Computed values

With r²SCAN, we obtain for Sc4Rh2Pd3 (space group P-3m1, No. 164) a plasma energy ħω_p of 4.02 eV, a r.m.s. Fermi speed of 4.44 ×10⁵ m/s, a product of electrical resistivity ρ and carrier mean free path λ of 14.4 ×10⁻¹⁶ Ω m², a min. plasma freq. of 3.67 eV, an ωp,max of 4.64 eV and a ρ0λ along the best axis of 10.5 ×10⁻¹⁶ Ω m².

Calculations on Zr2CAs (space group P6_3/mmc, No. 194) with r²SCAN yield a plasma energy ħω_p of 4.19 eV, a r.m.s. Fermi speed of 4.58 ×10⁵ m/s, a product of electrical resistivity ρ and carrier mean free path λ of 13.5 ×10⁻¹⁶ Ω m², a min. plasma freq. of 2.48 eV, an ωp,max of 4.82 eV and a ρ0λ along the best axis of 10.2 ×10⁻¹⁶ Ω m².

With r2SCAN+rVV10, we obtain for Na2SnBr5 (space group Cmcm) a plasma energy ħω_p of 1.52 eV, a r.m.s. Fermi speed of 3.45 ×10⁵ m/s, a product of electrical resistivity ρ and carrier mean free path λ of 79.8 ×10⁻¹⁶ Ω m², a min. plasma freq. of 0.34 eV, an ωp,max of 2.36 eV and a ρ0λ along the best axis of 34.6 ×10⁻¹⁶ Ω m².

Calculations on VMnSb (space group F-43m, No. 216) with r²SCAN yield a plasma energy ħω_p of 3.73 eV, a r.m.s. Fermi speed of 4.86 ×10⁵ m/s, a product of electrical resistivity ρ and carrier mean free path λ of 17.5 ×10⁻¹⁶ Ω m² and a degree of transport spin polarisation of -67 %.

Calculations on MgNi5Al6 (space group Cmmm) with r²SCAN yield a plasma energy ħω_p of 5.32 eV, a r.m.s. Fermi speed of 6.66 ×10⁵ m/s, a product of electrical resistivity ρ and carrier mean free path λ of 12.2 ×10⁻¹⁶ Ω m², a min. plasma freq. of 4.96 eV, an ωp,max of 5.97 eV and a ρ0λ along the best axis of 9.98 ×10⁻¹⁶ Ω m².

Calculations on ScHfRh2 (space group P4/mmm) with r²SCAN yield a plasma energy ħω_p of 5.91 eV, a r.m.s. Fermi speed of 5.94 ×10⁵ m/s, a product of electrical resistivity ρ and carrier mean free path λ of 9.01 ×10⁻¹⁶ Ω m², a min. plasma freq. of 4.53 eV, an ωp,max of 6.50 eV and a ρ0λ along the best axis of 7.66 ×10⁻¹⁶ Ω m².

With r²SCAN, we obtain for Ti3Nb3Sn2 (space group R32, No. 155) a plasma energy ħω_p of 3.05 eV, a r.m.s. Fermi speed of 2.31 ×10⁵ m/s, a product of electrical resistivity ρ and carrier mean free path λ of 13.2 ×10⁻¹⁶ Ω m², a min. plasma freq. of 3.00 eV, an ωp,max of 3.16 eV and a ρ0λ along the best axis of 12.1 ×10⁻¹⁶ Ω m².

With r²SCAN, we obtain for Ag2Al (space group Cm, No. 8) a plasma energy ħω_p of 6.77 eV, a r.m.s. Fermi speed of 10.8 ×10⁵ m/s, a product of electrical resistivity ρ and carrier mean free path λ of 12.1 ×10⁻¹⁶ Ω m², a min. plasma freq. of 6.30 eV, an ωp,max of 7.08 eV and a ρ0λ along the best axis of 11.2 ×10⁻¹⁶ Ω m².

Calculations on Hf3V8In (space group R3m, No. 160) with r²SCAN yield a plasma energy ħω_p of 2.31 eV, a r.m.s. Fermi speed of 1.94 ×10⁵ m/s, a product of electrical resistivity ρ and carrier mean free path λ of 20.4 ×10⁻¹⁶ Ω m², a min. plasma freq. of 2.09 eV, an ωp,max of 2.41 eV and a ρ0λ along the best axis of 19.0 ×10⁻¹⁶ Ω m².

Calculations on DyCoC (space group P4_2/mmc, No. 131) with r²SCAN yield a plasma energy ħω_p of 0.90 eV, a r.m.s. Fermi speed of 1.49 ×10⁵ m/s, a product of electrical resistivity ρ and carrier mean free path λ of 95.6 ×10⁻¹⁶ Ω m², a min. plasma freq. of 0.77 eV, an ωp,max of 0.96 eV and a ρ0λ along the best axis of 87.7 ×10⁻¹⁶ Ω m².

With r²SCAN, we obtain for Eu3VO6 (space group Cmc2_1, No. 36) a plasma energy ħω_p of 0.43 eV, a r.m.s. Fermi speed of 0.33 ×10⁵ m/s, a product of electrical resistivity ρ and carrier mean free path λ of 96.8 ×10⁻¹⁶ Ω m², a min. plasma freq. of 0.22 eV, an ωp,max of 0.64 eV and a ρ0λ along the best axis of 47.1 ×10⁻¹⁶ Ω m².

With r²SCAN, we obtain for BaCaInGa (space group F-43m, No. 216) a plasma energy ħω_p of 3.81 eV, a r.m.s. Fermi speed of 6.08 ×10⁵ m/s and a product of electrical resistivity ρ and carrier mean free path λ of 22.1 ×10⁻¹⁶ Ω m².

Calculations on LaYC (space group Pmmn, No. 59) with r2SCAN+rVV10 yield a plasma energy ħω_p of 2.67 eV, a r.m.s. Fermi speed of 3.08 ×10⁵ m/s, a product of electrical resistivity ρ and carrier mean free path λ of 22.2 ×10⁻¹⁶ Ω m², a min. plasma freq. of 1.84 eV, an ωp,max of 3.28 eV and a ρ0λ along the best axis of 14.8 ×10⁻¹⁶ Ω m².

Calculations on BaMg13 (space group Fm-3c) with r²SCAN yield a plasma energy ħω_p of 2.83 eV, a r.m.s. Fermi speed of 4.83 ×10⁵ m/s and a product of electrical resistivity ρ and carrier mean free path λ of 33.1 ×10⁻¹⁶ Ω m².

Calculations on Mg4Cu5Zn (space group P4/mmm) with r²SCAN yield a plasma energy ħω_p of 8.05 eV, a r.m.s. Fermi speed of 11.6 ×10⁵ m/s, a product of electrical resistivity ρ and carrier mean free path λ of 9.10 ×10⁻¹⁶ Ω m², a min. plasma freq. of 7.45 eV, an ωp,max of 8.34 eV and a ρ0λ along the best axis of 8.41 ×10⁻¹⁶ Ω m².

With r²SCAN, we obtain for MnFe (space group C2/m, No. 12) a plasma energy ħω_p of 2.23 eV, a r.m.s. Fermi speed of 1.94 ×10⁵ m/s, a product of electrical resistivity ρ and carrier mean free path λ of 22.4 ×10⁻¹⁶ Ω m², a min. plasma freq. of 1.69 eV, an ωp,max of 2.79 eV and a ρ0λ along the best axis of 15.6 ×10⁻¹⁶ Ω m².

With r²SCAN, we obtain for Y3Ir2In3 (space group P-62m, No. 189) a plasma energy ħω_p of 3.85 eV, a r.m.s. Fermi speed of 4.76 ×10⁵ m/s, a product of electrical resistivity ρ and carrier mean free path λ of 17.4 ×10⁻¹⁶ Ω m², a min. plasma freq. of 3.34 eV, an ωp,max of 4.71 eV and a ρ0λ along the best axis of 12.7 ×10⁻¹⁶ Ω m².

With r²SCAN, we obtain for LiCu2Se2 (space group P-3m1, No. 164) a plasma energy ħω_p of 3.04 eV, a r.m.s. Fermi speed of 3.06 ×10⁵ m/s, a product of electrical resistivity ρ and carrier mean free path λ of 17.0 ×10⁻¹⁶ Ω m², a min. plasma freq. of 2.41 eV, an ωp,max of 3.31 eV and a ρ0λ along the best axis of 14.6 ×10⁻¹⁶ Ω m².

Calculations on Co2Si-type Fe2P with r²SCAN yield a plasma energy ħω_p of 1.55 eV, a r.m.s. Fermi speed of 2.11 ×10⁵ m/s, a product of electrical resistivity ρ and carrier mean free path λ of 51.0 ×10⁻¹⁶ Ω m², a min. plasma freq. of 1.52 eV, an ωp,max of 1.57 eV and a ρ0λ along the best axis of 48.6 ×10⁻¹⁶ Ω m².

Calculations on LaIrCuSi2 (space group I-4m2) with r²SCAN yield a plasma energy ħω_p of 4.37 eV, a r.m.s. Fermi speed of 5.33 ×10⁵ m/s, a product of electrical resistivity ρ and carrier mean free path λ of 14.9 ×10⁻¹⁶ Ω m², a min. plasma freq. of 3.77 eV, an ωp,max of 5.36 eV and a ρ0λ along the best axis of 10.8 ×10⁻¹⁶ Ω m².

Calculations on BaIrGe2 (space group Cmcm, No. 63) with r²SCAN yield a plasma energy ħω_p of 4.00 eV, a r.m.s. Fermi speed of 6.08 ×10⁵ m/s, a product of electrical resistivity ρ and carrier mean free path λ of 19.6 ×10⁻¹⁶ Ω m², a min. plasma freq. of 2.47 eV, an ωp,max of 5.14 eV and a ρ0λ along the best axis of 12.1 ×10⁻¹⁶ Ω m².

With r²SCAN, we obtain for Sr3Au3Zn2 (space group Cmcm, No. 63) a plasma energy ħω_p of 3.23 eV, a r.m.s. Fermi speed of 4.17 ×10⁵ m/s, a product of electrical resistivity ρ and carrier mean free path λ of 21.9 ×10⁻¹⁶ Ω m², a min. plasma freq. of 2.49 eV, an ωp,max of 3.74 eV and a ρ0λ along the best axis of 16.9 ×10⁻¹⁶ Ω m².

With r²SCAN, we obtain for LaMn2PN (space group Cmcm, No. 63) a plasma energy ħω_p of 1.97 eV, a r.m.s. Fermi speed of 2.27 ×10⁵ m/s, a product of electrical resistivity ρ and carrier mean free path λ of 30.6 ×10⁻¹⁶ Ω m², a min. plasma freq. of 1.14 eV, an ωp,max of 2.40 eV and a ρ0λ along the best axis of 21.7 ×10⁻¹⁶ Ω m².

With r²SCAN, we obtain for SrZrPt (space group P4/nmm, No. 129) a plasma energy ħω_p of 3.60 eV, a r.m.s. Fermi speed of 4.22 ×10⁵ m/s, a product of electrical resistivity ρ and carrier mean free path λ of 16.9 ×10⁻¹⁶ Ω m², a min. plasma freq. of 1.38 eV, an ωp,max of 4.30 eV and a ρ0λ along the best axis of 11.8 ×10⁻¹⁶ Ω m².